DFT results

| Crystal | Space group | Functional | Mean electron mass [electron masses] |
|---|---|---|---|
| Rb₃La₃ZrSe₈ | R3̄m | r2SCAN+rVV10 | 0.82 |
| Mg₅O(OH)₈ | P3̄m1 | r2SCAN+rVV10 | 0.47 |
| Zn₇Mo₆O₂₄ | P1̄ | r2SCAN+U | 8.00 |
| RaBe₂H₆ | C2/c | r2SCAN | 0.53 |
| Na₃Tl₃HgBr₈ | R3̄m | r2SCAN+rVV10 | 0.82 |
| AgMg₂InS₄ | I4̄2m | r2SCAN | 0.25 |
| TaP₂O₇ | P2₁ | r2SCAN | 3.10 |
| FrCrF₆ | C2/m | r2SCAN+U | 24.00 |
| Ba₃GdScS₆ | R3̄c | r2SCAN+rVV10 | 1.00 |
| V₃BO₆ | Pnma | r2SCAN+U | 5.50 |
| FrK2At3 | P-3m1 | r2SCAN+rVV10 | 0.28 |
| Mg₂CrO₂(BO₃) | Pbam | r2SCAN+U | 3.60 |
| K2TiW3O12 | R-3m | r2SCAN | 1.40 |
| K₈Bi₂Se | Immm | r2SCAN+rVV10 | 0.16 |
| NaBiMgCl₆ | P3̄1c | r2SCAN+rVV10 | 1.50 |
| Al2O3 | P21/c | r2SCAN | 0.40 |
| Rb2HgSe2 | Ibam | r2SCAN+rVV10 | 0.29 |
| MgAl₂Cl₈ | C2/c | r2SCAN+rVV10 | 0.47 |
| Sr₃LuIrO₆ | R3̄c | r2SCAN | 0.76 |
| NaCr3S5 | C2/m | r2SCAN | 2.30 |
| Y₂(CN₂)NBr | Cmmm | r2SCAN | 0.73 |
| Ca(O2)2 | P2/m | r2SCAN+rVV10 | 23.00 |
| SrVO₃ | Cmcm | r2SCAN+U | 2.00 |
| Rb₂AgCdCl₅ | Cmc2₁ | r2SCAN+rVV10 | 0.45 |